Calculated properties

Crystal; Symmetry; System; Functional; Remark; Result
monoclinic ZrO2; P21/c; F on O's site next to a vacancy of O, charge 0, spin 1/2, on the O site with 4 Zr at a mean 2.21 Å and the O site with 3 Zr at a mean 2.09 Å, about C1 symmetry, nucleus: Zr with 7 O at 2.04 to 2.29 Å, 5.81 Å from the atom with the most spin; PBEsol on HSE06 geometries; "hardly checked against measurements for such a metal; the orbital term is left out, and may be large; the isotropic part lacks core polarization"; ⁹¹Zr anisotropic hyperfine coupling constant b (A∥ = a + 2b) 0.66 MHz
α-cristobalite SiO2(101) surface with a single-silanol density of 4.9 nm⁻²; -; "reaction O-SiH(NMe2)2* + O → O-SiH(NMe2)(NMeCH2)* + OH (hydrogen abstraction by a radical; following O-H* + SiH(NMe2)3 → O-SiH(NMe2)2* + HNMe2; the grafted Si is bonded to one O of the surface), 1.63 nm² slab cell"; rev-vdW-DF2//r2SCAN+rVV10; not checked against measurements; "net reaction energy including product desorption, from separated reactants to separated products -0.65 eV; reaction energy at the most stable site found, from separated reactants to separated products -0.72 eV"
hydroxylated m-HfO2(-111) with 2.3 terminal and 2.3 bridging OH groups per nm²; -; "reaction (O)2Hf(NMe2)2* + H2O → (O)2Hf(NMe2)(OH)* + HNMe2 (co-reactant's ligand exchange; following O-H* + Hf(NMe2)4 → O-Hf(NMe2)3* + HNMe2 and then O-H* + O-Hf(NMe2)3* → (O)2Hf(NMe2)2* + HNMe2; the grafted Hf is bonded to four O of the surface), 1.31 nm² slab cell"; r2SCAN+rVV10; -; "zero-point energy correction to the activation energy from the adsorbed state -0.09 eV; ΔE_ZPE of the TS with respect to the separated reactants 0.02 eV; ZPE(adsorbed state before reaction) − ZPE(separated reactants) 0.11 eV; ZPE(separated products) − ZPE(separated reactants) 0.05 eV"
TaN(001)/a-Al2O3/TaN(001) stack with 4.8 extra O atoms per nm²; -; "Ta atom (bonded to 1 O at 1.85 Å and 5 N at 2.06 to 2.31 Å; in the electrode's outer plane) in a stack"; LAK ΔSCF on r2SCAN geometries; "atoms' shifts narrowly missed their lab check; one small model of the interface; the stack has a lower, rebuilt form"; "EB^F(Ta 4f, solid) − EB^V(Ta 4f, TaF5 gas) -10.81 eV; ΔEB(Ta 4f) relative to the mean line inside the electrode 0.83 eV"
one cesium atom on an unsupported, defect-free monolayer of 1H-WS2; -; -; HSE06+rVV10 on r2SCAN+rVV10 geometries; the same calculation in r2SCAN+rVV10 missed its lab check; "−ΔE_ads at the most stable site, relative to the free atom 1.67 eV; ETS (through-sheet penetration, free atom = 0) 13.08 eV"
the gas-phase reaction SiMe3(iBu) → SiMe3 + iBu; -; -; ωB97M(2)//PBE0-D3(BJ); -; BDE_298 376.5 kJ mol⁻¹
Al(111) under 3% of biaxial compression; -; -; RPBE; -; E_vac − EF 4.01 eV
isolated system of one neutral rhenium atom and one neutral bismuth atom; -; ΔE = E_pair − ΣE_atom, lowest electronic state identified; scalar-relativistic PBE0; not checked against measurements; "pair interaction energy at an interatomic distance of 0.45 Å 8135.1 eV; pair interaction energy at an interatomic distance of 0.5 Å 5642.8 eV; pair interaction energy at an interatomic distance of 0.6 Å 2932.7 eV; pair interaction energy at an interatomic distance of 0.7 Å 1642.6 eV; pair interaction energy at an interatomic distance of 0.8 Å 962.0 eV; pair interaction energy at an interatomic distance of 0.9 Å 584.5 eV"
AlH(CH3)2Cl* + RhCl2* → Al(CH3)2Cl* + RhHCl2* on RhAl(110) (Al/Rh termination); -; -; harmonic transition-state theory on optB88-vdW//rev-vdW-DF2; "the same calculation in rev-vdW-DF2 missed its lab check on barriers; close to its periodic image, so may depend on the cell's size; only an estimate, as no saddle converged; further bonds break past the saddle"; common logarithm of the rate constant of the back reaction in s⁻¹ per site, at 300 °C and unit coverages 9.3
the gas-phase oxidative addition Pt(CH3)2 + CH3CH2I → Pt(C2H5)(CH3)2I; -; -; transition-state theory with Eckart tunneling on ωB97M-V//ωB97X-D3(BJ); "this method missed its lab check on rates; overstated, as the saddle lies below the reactants; may be far slower at low pressure; backside and radical paths weren't searched"; "log10 of the high-pressure-limit rate constant (cm³ molecule⁻¹ s⁻¹) at 100 °C -13.9; log10 of the high-pressure-limit rate constant (cm³ molecule⁻¹ s⁻¹) at 200 °C -14.2; log10 of the high-pressure-limit rate constant (cm³ molecule⁻¹ s⁻¹) at 300 °C -14.3; log10 of the high-pressure-limit rate constant (cm³ molecule⁻¹ s⁻¹) at 400 °C -14.4"
indium zinc oxide (amorphous, 1 In per 2 Zn); -; random atom, defects: none; HSE06 ΔSCF on r2SCAN geometries; "not checked against measurements; a learned potential made the glass"; "mean In 3d core-level binding-energy shift over 4 sites (relative to the In mean in the defect-free film) 0.01 eV; In 3d core-level shift (CLS) from the mean In 3d BE of the defect-free film, minimum across 4 sites -0.22 eV; In 3d chemical shift with respect to the average In 3d binding energy in the defect-free film, highest of 4 sites 0.23 eV; 1-sigma scatter of the indium 3d core-electron binding energy shift (ΔCEBE) across 4 sites 0.20 eV; mean O 1s core-level binding-energy shift over 16 sites (relative to the O mean in the defect-free film) 0.04 eV; O 1s core-level shift (CLS) from the mean O 1s BE of the defect-free film, minimum across 16 sites -0.43 eV"
clean Ru(0001) surface; -; "surface Ru atom (bonded to 9 Ru, and to Mo of the adsorbate; 0.1 Å below the adsorbate-free surface's top heavy atom) beside intact adsorbed MoCl5, adsorption density 0.99 nm⁻²"; r2SCAN on r2SCAN+rVV10 geometries; -; "Bader atomic charge q(Ru) in the electronic ground state -0.05 e; Bader charge on core-ionised Ru, counting the hole's positive charge -0.34 e; ground-state spin moment on the ruthenium atom -0.17 Bohr magnetons; spin moment on the ruthenium atom in the core-hole final state -0.03 Bohr magnetons"
(2×1) phase of H-covered Si(001); -; reaction H* + H* → H2(g) (recombinative desorption) with one atom from each of two neighbouring top atoms that aren't dimerised (GeH-H and GeH-H), 2.36 nm² slab cell; transition-state theory on r2SCAN+rVV10; "this method missed its lab check on barriers; a lower path may exist"; "decadic logarithm of the kinetic constant for passing over the barrier, k in s⁻¹, at 400 °C -0.4; decadic logarithm of the kinetic constant for passing over the barrier, k in s⁻¹, at 600 °C 3.3; decadic logarithm of the kinetic constant for passing over the barrier, k in s⁻¹, at 800 °C 5.6; decadic logarithm of the kinetic constant for passing over the barrier, k in s⁻¹, at 1000 °C 7.2"
gaseous B(NHMe)3; -; name: tris(methylamino)borane; PBE0-D3(BJ)//ωB97X-D3(BJ); -; IE_v 7.92 eV
isolated system of one neutral silicon atom and one neutral gold atom; -; lowest-lying state found, classical elastic scattering, repulsive part of the interaction, vs. relative kinetic energy; scalar-relativistic MP2; not checked against measurements; "transport cross section at 100 eV 4.00 Å²; transport cross section at 300 eV 2.53 Å²; transport cross section at 1000 eV 1.33 Å²"
gas-phase reaction Ag(hfac)(vtms) → Ag(hfac) + SiMe3(vinyl); -; hfac: hexafluoroacetylacetonato, vtms: vinyltrimethylsilane; r2SCAN-D4//PBE0-D3(BJ); not checked against measurements; BDE_298 155.4 kJ mol⁻¹
SiO2 on Si(111); -; "Si atom (bonded to 3 O at 1.55 to 1.56 Å; 0.0 Å from the defect's centre; 4.5 Å into the amorphous SiO2 from the interface) at a Si dangling bond (backed by three O) (charge +1; 4.5 Å into the amorphous SiO2 from the interface) in a stack"; HSE06; one small model of the interface; ground-state intrinsic atomic orbital (IAO) charge on the silicon atom 1.91 e
Zr-substituted wurtzite GaN (cation-site fraction 18.8%) with compensating cation vacancies (cation-site fraction 6.25%); -; 0 GPa, one Ga36Zr9N48 quasirandom supercell, lowest of the unconstrained ferroelectric switching paths found, 48 formula units; PBEsol; not checked against measurements; activation barrier for ferroelectric switching 73.8 meV per formula unit
thermal ALD of Al3Ta on Al-terminated Al3Ta(110) from TaCp(CO)4, then AlCl3, then H2; -; doses: 10 Pa for 2 s then 100 Pa for 10 s then 100 Pa for 10 s, with 5 s purges; a mean-field microkinetic model on optB88-vdW//rev-vdW-DF2 (worse than guessing on published processes); "this model missed its lab check; the model has no sink for the precursor's carbon, so any that stays limits growth; saturation is unsure, as dense layers rebuild the surface; no growth of Al3Ta, with solid TaC favoured; that may be false, as this functional puts deposition too far uphill; not yet steady"; "net growth per cycle (GPC) of Al at 200 °C -0.022 atoms/nm²; net growth per cycle (GPC) of Ta at 200 °C 0.00 atoms/nm²; net growth per cycle (GPC) of Al at 300 °C -0.017 atoms/nm²; net growth per cycle (GPC) of Ta at 300 °C 0.00 atoms/nm²; net growth per cycle (GPC) of Al at 400 °C -0.027 atoms/nm²; net growth per cycle (GPC) of Ta at 400 °C -0.0089 atoms/nm²"
reaction Zn(N(CH3)2)(C2H5)* → Zn(N(CH3)2)* + C2H5* on W(110); -; -; rev-vdW-DF2; -; "r(Zn···C) of the scissile bond in the transition structure 2.67 Å; ν_imag of the transition state (magnitude, slab frozen) 182 1/cm; net Bader charge on the adsorbate in the activated complex -0.71 e; change in forward activation energy on including zero-point energy -0.05 eV"
free-standing slab model of the anatase (I41/amd) TiO2 (100) surface containing 8 cation layers; -; 2×1 slab, coverage of 10 H2O per 72 Å² on each face; r2SCAN+rVV10; "the same calculation in HSE06 missed its lab check; some molecules are loosely bound and turn easily; sensitive to the arrangement of H; the k-mesh can miss a band edge"; ionization energy from the bulk VBM averaged over both surfaces 6.38 eV
a-In–Ga–Zn–O with cation ratio In:Ga:Zn = 2:1:1; -; "O atom (neighbours Zn at 2.00 Å (which has 3 O), In at 2.06 Å (5 O), In at 2.11 Å (5 O); 2.92 Å from the defect) at an O vacancy (charge 0; the missing O was bonded to 3 In and 1 Zn; nearest metals Zn at 1.8 Å, In at 1.9 Å, In at 2.1 Å, In at 2.2 Å and In at 3.6 Å)"; LAK with a full core hole on r2SCAN geometries; "such values missed their lab check; a learned potential made the glass; includes a lasting rearrangement of the glass"; "O K-edge XANES onset shift (same atom, with defect minus without) -1.19 eV; change in oxygen K-edge X-ray absorption centroid energy from that of the same atom without the defect 0.08 eV"
a-In–Ga–Zn–O with cation ratio In:Ga:Zn = 5:1:6; -; "O atom (bonded to 3 In and 1 Zn; 2.53 Å from the defect) at interstitial H (charge -1; as a hydroxyl; nearest metals In at 2.2 Å, Zn at 2.4 Å, Zn at 2.5 Å, In at 2.5 Å and In at 2.9 Å)"; HSE06 on r2SCAN geometries; "such values missed their lab check; a learned potential made the glass; metals trap two of the electrons, and in HSE06 such forms are almost never as stable as charge +1; includes a lasting rearrangement of the glass"; nuclear quadrupole coupling constant C_Q of ¹⁷O 2.68 MHz
Hf6NiSb2; P-62m; r2SCAN structure; LAK + Boltzmann transport with a constant mean free path; "the same calculation in r2SCAN missed its lab check; so anisotropic that a polycrystal's value can lie far from the mean"; apparent carrier concentration from the magnitude of the mean Hall coefficient at 295 K 0.315 ×10²² cm⁻³
Ni3Si; Pm-3m; bound F–vacancy pair, with the vacancy on the Si site,, F uptake from HF with H2 evolution, at a site bordered by 12 Ni, counting the cost of creating the vacancy by moving one Si to its elemental phase; r2SCAN+rVV10 on rescaled r2SCAN geometries; "not checked against measurements; it has a very soft mode at the vacancy, so its vibrations are rough"; ΔE_sol (with r2SCAN ZPE correction) 5.27 eV
gas-phase reaction PbH → Pb + H; -; -; r2SCAN-D4//PBE0-D3(BJ); spin-orbit coupling is treated only roughly; BDE_298 178.6 kJ mol⁻¹
Ce-doped polar orthorhombic ZrO2 (Pca2₁) with Ce on 6.25% of cation sites; -; (111)-oriented film at -1% epitaxial strain, biaxial, one Zr30Ce2O64 special quasirandom structure, uniform switching through the Pbcm phase, oxygen ions passing through the cation planes; r2SCAN; "the same calculation in r2SCAN+rVV10 missed its lab check; real films switch at far lower fields"; "intrinsic switching field from the maximum slope of the energy path, forward 14.0 MV/cm; intrinsic coercive field from the maximum slope of the switching path, backward 13.7 MV/cm"
EtCp adsorbed on Si-terminated CoSi2(111); -; -; optB88-vdW//rev-vdW-DF2; the same calculation in rev-vdW-DF2 missed its lab check; energy of formation from CH4(g) and H2(g) 6.36 eV
an extra Y atom in hydrogenated amorphous silicon carbonitride (SiCN:H) with 39% H; -; charge +2, Fermi level at mid-gap, mean over cells' lowest sites; r2SCAN+rVV10 on r2SCAN geometries; "not checked against measurements; the glass is a bond-switching model; charge or spin leaves the guest in some cells; the glass settled further in some cells"; "E_sol (ref. bulk Y) 1.28 eV; dissolution energy with respect to a free Y atom -3.05 eV"
gas-phase reaction ZrCl3(NHtBu) → ZrCl3 + NHtBu; -; -; a collision-limit estimate on r2SCAN-D4//PBE0-D3(BJ); not checked against measurements; "log10 of the upper-bound first-order rate constant (s⁻¹) in the high-pressure limit at 200 °C -23.3; log10 of the upper-bound first-order rate constant (s⁻¹) in the high-pressure limit at 300 °C -15.8; log10 of the upper-bound first-order rate constant (s⁻¹) in the high-pressure limit at 400 °C -10.5"
hydrogenated amorphous silicon carbonitride (SiCN:H) with 21% H (modelled as Si46N32C26H28); -; one HF molecule, at one cell's bottleneck, in a ring of 10 Si, 4 C and 6 N atoms, centred 2.23 Å from the nearest atom of the undisturbed glass, closest contact H to H 2.03 Å; r2SCAN on r2SCAN+rVV10 geometries; "not checked against measurements; the glass is a bond-switching model; for the intact gas, which may also react with the glass"; "ETS − E_gas for permeation (TS: highest point of the easiest path through the glass, gas: free-gas reference state) -0.18 eV; migration barrier from the lowest-energy site to the highest saddle point on the most favorable path through the glass 0.60 eV"
CH3C(C)O adsorbed on the Mo(110) surface; -; -; rev-vdW-DF2; -; "q_Bader(ads) -1.47 e; ΔΦ_ads at an area of 1.12 nm² per adsorbate -0.26 eV; maximum harmonic vibrational wavenumber of the adsorbate 3039 1/cm"